Simulation summary

## Ti₃Cu₄O₈ in P2/m
the RPA on a reaction (on r²SCAN's orbitals, with some energies from r²SCAN) results
remark: from its rivals
average discharge voltage to a 0.05 V cutoff vs. Li metal (RPA): 1.11 V